Calculated properties

Within LAK on r2SCAN geometries, an In atom (bonded to 6 O at 2.14 to 2.28 Å) in amorphous In-Zn mixed oxide with a molar In-to-Zn ratio of 5:1 (melt-quench model no. 5, without defects) (remark: such values missed their lab check, which had only other elements; a learned potential made the glass) is found to have a quadrupole coupling C_Q of ¹¹⁵In of 127 MHz.

thermal atomic layer deposition of Co on Co(0001) from CoCl2 and Zn(C2H5)2, with CoCl2 dosed first (doses: 10 Pa for 2 s then 100 Pa for 10 s, with 5 s purges) was studied in a mean-field microkinetic model on r2SCAN+rVV10//rev-vdW-DF2 (worse than guessing on published processes) (remark: this model missed its lab check; growth may be false or begin too cold, as the functionals may put it too far downhill; saturation is unsure, as dense layers rebuild the surface; the cycles deposit an excess of the co-reactant's metal, off the film's composition, with solid C favoured; the co-reactant alone keeps depositing its own metal; the outcome rests on a by-product's vapour pressure, which is very unsure), where its net Co growth per cycle (200 °C) equals 22 atoms/nm².

interstitial O near the interface of amorphous HfO2 on amorphous SiO2 (6.0 Å into the amorphous HfO2 from interface 1, bonded to 2 O at charge +2, bonded to 3 Hf at charge -2) was studied in HSE06 (remark: one site in one model; a metastable level; includes a wider rearrangement of the stack; the defect moves or rebonds away from this site; not converged with the cell's size; its depth differs with its charge; this method missed its lab check), where its transition level above valence band of amorphous HfO2 (+1/-2) equals 1.45 eV, its transition level above valence band of amorphous HfO2 (0/-1) equals 1.76 eV, its transition level below conduction band of amorphous HfO2 (0/-1) equals 3.79 eV, its transition level above valence band of amorphous SiO2 (0/-1) equals 2.50 eV, its transition level below conduction band of amorphous SiO2 (0/-1) equals 4.98 eV and its transition level above valence band of amorphous HfO2 (-1/-2) equals 1.18 eV.

RuO4 adsorbed on Ru(10-15) with a precoverage of 8.9 NH nm⁻² (cell cross-section 1.35 nm^2) was studied in r2SCAN+rVV10//rev-vdW-DF2 (remark: the same calculation in rev-vdW-DF2 missed its lab check on clean surfaces; the layer rearranges into a higher form than its reference, and a lower one may exist), where its adsorption energy (negative if bound) equals -5.18 eV.

An O atom (bonded to 3 In and 1 Zn at 1.94 to 2.20 Å) in amorphous In-Zn oxide (In:Zn = 2:1) (defect-free, quenched sample 6) was studied in r2SCAN with semicore states (remark: such values missed their lab check; a learned potential made the glass), where its quadrupole coupling C_Q of ¹⁷O equals 2.25 MHz.

Within r2SCAN, Al0.75Sc0.25N:Hf with compensating cation vacancies, layered hexagonal with the layers fixed flat, cation-site fractions 6.25% Hf and 2.08% vacant (in-plane cell vectors of the wurtzite phase's (0001) plane scaled by 0% biaxial strain, one special quasi-random Al32Sc12Hf3N48 cell) (remark: not checked against measurements) is found to have an energy relative to the wurtzite film of 205.7 meV per formula unit.

Within r2SCAN+rVV10//rev-vdW-DF2, the reaction Al(CH3CH(CH2)CH3)2(CH3O)* → Al(CH3CH(CH2)CH3)(CH3O)* + CH3CH(CH2)CH3* on Al-terminated D023-ZrAl3(110) (remark: this method puts whole depositions too far uphill) is found to have a reaction energy (each species adsorbed separately) of -0.09 eV.

an O-vacancy–2H complex near the interface of an orthorhombic Hf0.5Zr0.5O2(100) layer on amorphous SiO2 (depth into orthorhombic Hf0.5Zr0.5O2 from interface 1: 5.9 Å) was studied in HSE06 (remark: one site in one model), where its net spin moment (charge state +1) equals 1 μB and its largest Hirshfeld spin of one atom, on H (charge state +1) equals 0.17 μB.

Within HISS, the (P_{Si}–Ge_{Si}) defect complex in β-Si3N4 (M_tot = 1 μ_B at q = -2, M_tot = 0 μ_B at q = -3) (remark: it has rearranged away from the named sites; one charge is never the lowest (negative U); the pair isn't bound at some charges; this method missed its lab check) is found to have a transition level above valence band (-2/-3) of 5.26 eV and a transition level below conduction band (-2/-3) of 1.37 eV.

Within ωB97M-V/C-PCM//B3LYP-D4, the aqueous-phase scission of the Si-O linkage by HF2⁻ in the Si(CH3)(OH)2-OSiH3 cluster representing an organosilicate low-κ dielectric (2 extra explicit H2O, [etchant] = 1 M, associative pathway) (remark: this method missed its lab check; the change with temperature is unreliable) is found to have a log10 of the Eyring rate per bond in s⁻¹ (80 °C, 1 mol/L of etchant) of 2.9.

Within PBEsol on r2SCAN geometries, the recoil ejection of F from the surface of F/Mo(110) at a coverage of 1.2 atoms/nm² (F knocked outward at 0° to the surface normal, no atom higher, 3 F-Mo bonds to the substrate, 0.84 nm² supercell at 0 K) (remark: the same calculation in r2SCAN missed its lab check on differences between elements' cohesive energies) is found to have a frozen-atom removal energy (to take neutral F far away with every atom frozen) of 5.51 eV.

Within r2SCAN, an In atom (with a share of the trapped electrons; neighbours O at 2.13, 2.14 and 2.24 Å; nearest metal In at 2.78 Å; 1.3 Å from the defect) at an O vacancy with one H 2.3 Å away (charge -1; as H on metal; the missing O was bonded to 3 In; the metals nearest to the vacant site are In at 1.3 Å, In at 2.0 Å, In at 2.5 Å, In at 3.7 Å and In at 3.8 Å) in amorphous In-Ga mixed oxide with a molar In-to-Ga ratio of 3:1 (remark: not checked against measurements; a learned potential made the glass; the structure isn't a minimum in HSE06; it may ionize in a larger cell; metals trap two of the electrons, and in HSE06 such forms are almost never as stable as charge +1; without the cell's charged background, about 0.2 eV higher per unit of positive charge; with the core hole its sign may differ) is found to have an initial-state In 1s binding-energy shift (relative to its element's mean in the defect-free film) of 0.40 eV and an initial-state In 1s binding-energy shift (relative to the same atom without the defect) of 0.72 eV.